Computed values

* francium americium niobium oxide FrAmNb₂O₇ (Pmc2₁): r2SCAN meta-GGA Am spin moment magnitude (with SOC) 5.22 Bohr magnetons, total spin moment M_spin with spin–orbit coupling (SOC) 5.83 μB per formula unit
* uranium palladium antimonide UPdSb₂ (P4/nmm): r2SCAN meta-GGA U spin moment magnitude (with SOC) 2.27 Bohr magnetons
* La-Co-Cu-Au compound La₂CoCuAu (Cmcm): r2SCAN meta-GGA Co spin moment magnitude (with SOC) 1.48 Bohr magnetons, total spin moment M_spin with spin–orbit coupling (SOC) 1.05 μB per formula unit
* thallium copper vanadium oxide TlCu₅V₃O₁₃ (P-1): r2SCAN+U Cu spin moment magnitude (with SOC) 0.70 Bohr magnetons
* TlCu2F4 (C2/c): r2SCAN meta-GGA Cu spin moment magnitude (with SOC) 0.41 Bohr magnetons, total spin moment M_spin with spin–orbit coupling (SOC) 1.00 μB per formula unit
* Ni-Pt-Ag compound Ni₂Pt₃Ag (P-3m1): r2SCAN meta-GGA Ni spin moment magnitude (with SOC) 1.04 Bohr magnetons, Pt spin moment magnitude (with SOC) 0.18 Bohr magnetons, total spin moment M_spin with spin–orbit coupling (SOC) 2.43 μB per formula unit
* barium magnesium uranium sulfide Ba₃MgUS₆ (R-3c): r2SCAN+rVV10 U spin moment magnitude (with SOC) 1.73 Bohr magnetons, total spin moment M_spin with spin–orbit coupling (SOC) 1.85 μB per formula unit
* cerium neptunium oxide Ce₄NpO₁₀ (I4/mmm): r2SCAN meta-GGA Np spin moment magnitude (with SOC) 2.44 Bohr magnetons, total spin moment M_spin with spin–orbit coupling (SOC) 2.84 μB per formula unit
* cesium calcium uranium bromide CsCaUBr₆ (P-31c): r2SCAN+U U spin moment magnitude (with SOC) 2.68 Bohr magnetons, total spin moment M_spin with spin–orbit coupling (SOC) 2.90 μB per formula unit
* TaNiRuPt (Pmmm): r2SCAN meta-GGA Ni spin moment magnitude (with SOC) 0.49 Bohr magnetons, Ru spin moment magnitude (with SOC) 0.27 Bohr magnetons, total spin moment M_spin with spin–orbit coupling (SOC) 0.70 μB per formula unit
* rubidium lead nickel chloride Rb₂PbNiCl₆ (Fm-3m): r2SCAN+U+rVV10 Ni spin moment magnitude (with SOC) 1.64 Bohr magnetons
* Tl2MnUSe4 (P2/m): r2SCAN+rVV10 Mn spin moment magnitude (with SOC) 4.41 Bohr magnetons, U spin moment magnitude (with SOC) 1.89 Bohr magnetons
* Fe₃Pu(BO₃)₄ (C2): r2SCAN+U Fe spin moment magnitude (with SOC) 4.02 Bohr magnetons, Pu spin moment magnitude (with SOC) 4.24 Bohr magnetons
* nickel cobalt plutonium oxide NiCoPuO₆ (P-31c): r2SCAN+U Ni spin moment magnitude (with SOC) 1.68 Bohr magnetons, Pu spin moment magnitude (with SOC) 1.24 Bohr magnetons, total spin moment M_spin with spin–orbit coupling (SOC) 2.94 μB per formula unit
* Ni-Pd-Pt compound Ni₈PdPt₆ (C2/m): r2SCAN meta-GGA Ni spin moment magnitude (with SOC) 0.90 Bohr magnetons, Pd spin moment magnitude (with SOC) 0.24 Bohr magnetons, Pt spin moment magnitude (with SOC) 0.37 Bohr magnetons, total spin moment M_spin with spin–orbit coupling (SOC) 9.02 μB per formula unit
* FePt6Zn5 (Immm): r2SCAN meta-GGA Fe spin moment magnitude (with SOC) 3.43 Bohr magnetons
* Mn₃ICl₇ (Cm): r2SCAN+U+rVV10 I spin moment magnitude (with SOC) 0.18 Bohr magnetons, total spin moment M_spin with spin–orbit coupling (SOC) 5.04 μB per formula unit
* gold ruthenium chloride Au₂RuCl₆ (C2/c): r2SCAN+rVV10 Ru spin moment magnitude (with SOC) 1.07 Bohr magnetons, total spin moment M_spin with spin–orbit coupling (SOC) 1.82 μB per formula unit
* lanthanum copper iridium oxide La₂CuIrO₆ (C2/m): r2SCAN+U Cu spin moment magnitude (with SOC) 0.64 Bohr magnetons, Ir spin moment magnitude (with SOC) 0.47 Bohr magnetons
* PbCeCu2Cl8 (P-1): r2SCAN+rVV10 Ce spin moment magnitude (with SOC) 0.68 Bohr magnetons, Cu spin moment magnitude (with SOC) 0.25 Bohr magnetons
* rubidium yttrium plutonium chloride RbYPuCl₆ (P-31c): r2SCAN+rVV10 Pu spin moment magnitude (with SOC) 5.19 Bohr magnetons, total spin moment M_spin with spin–orbit coupling (SOC) 5.86 μB per formula unit
* cobalt vanadium telluride Co₂VTe₃ (P2₁/m): r2SCAN+rVV10 V spin moment magnitude (with SOC) 1.32 Bohr magnetons
* cesium rubidium platinum oxide Cs₂RbPtO₂ (Pnnm): r2SCAN+rVV10 Pt spin moment magnitude (with SOC) 0.32 Bohr magnetons, O spin moment magnitude (with SOC) 0.17 Bohr magnetons
* IrCu5 (C2/m): r2SCAN meta-GGA Ir spin moment magnitude (with SOC) 0.21 Bohr magnetons, total spin moment M_spin with spin–orbit coupling (SOC) 0.25 μB per formula unit
* scandium tungsten cobalt boride Sc₂WCo₅B₂ (P4/mbm): r2SCAN meta-GGA Sc spin moment magnitude (with SOC) 0.19 Bohr magnetons, W spin moment magnitude (with SOC) 0.19 Bohr magnetons, total spin moment M_spin with spin–orbit coupling (SOC) 3.09 μB per formula unit
* Cr-Fe-Ir compound Cr₂FeIr₈ (C2/m): r2SCAN meta-GGA Cr spin moment magnitude (with SOC) 2.40 Bohr magnetons, Fe spin moment magnitude (with SOC) 3.14 Bohr magnetons
* Zr-Ni-Pt-Zn compound ZrNiPtZn (F-43m): r2SCAN meta-GGA Ni spin moment magnitude (with SOC) 0.46 Bohr magnetons
* TlV(SeO4)2 (C2/m): r2SCAN meta-GGA V spin moment magnitude (with SOC) 1.51 Bohr magnetons
* Tl₂PuBr₂Cl₄ (C2/m): r2SCAN+rVV10 Pu spin moment magnitude (with SOC) 3.68 Bohr magnetons, total spin moment M_spin with spin–orbit coupling (SOC) 3.86 μB per formula unit
* cesium actinium platinum oxide CsAc₂PtO₅ (P4/mbm): r2SCAN meta-GGA Pt spin moment magnitude (with SOC) 0.26 Bohr magnetons
* TaVO4 (P21/c): r2SCAN+U V spin moment magnitude (with SOC) 1.56 Bohr magnetons
* thallium copper tin sulfide Tl₂CuSnS₄ (I-4): r2SCAN+rVV10 Cu spin moment magnitude (with SOC) 0.35 Bohr magnetons